Calculated properties

When a Zn atom (neighbours O at 1.98, 1.99 and 2.00 Å; H at 1.60 Å; nearest metal Zn at 2.75 Å; 1.6 Å from the defect) at an O vacancy holding one H (charge -1; as H on metal; the missing O was bonded to 1 Ga and 3 Zn; nearest metals Zn at 1.8 Å, Zn at 1.9 Å, Zn at 2.0 Å, Ga at 3.0 Å and In at 3.3 Å) in amorphous InGaZnO₄ (a-InGaZnO₄) is calculated with LAK ΔSCF on r2SCAN geometries (remark: not checked against measurements; a learned potential made the glass; it may ionize in a larger cell; metals trap two of the electrons, and in HSE06 such forms are almost never as stable as charge +1; without the cell's charged background, about 0.2 eV higher per unit of positive charge), the EB(Zn 2p) − ⟨EB(Zn 2p, defect-free film)⟩ is 0.15 eV.
When a Zn atom (neighbours O at 1.94, 1.97, 1.98 and 2.11 Å; nearest metal Zn at 2.80 Å; 2.64 Å from the defect) at an O vacancy (charge +2; the missing O was bonded to 2 In and 2 Zn; nearest metals In at 2.1 Å, Zn at 2.6 Å, Zn at 2.6 Å, In at 2.7 Å and Zn at 3.2 Å) in amorphous In-Zn-O with In:Zn = 1:3 is calculated with HSE06 ΔSCF on r2SCAN geometries (remark: not checked against measurements; a learned potential made the glass; includes a lasting rearrangement of the glass; without the cell's charged background, about 0.2 eV higher per unit of positive charge), the EB(Zn 2p) − ⟨EB(Zn 2p, defect-free film)⟩ is 0.40 eV.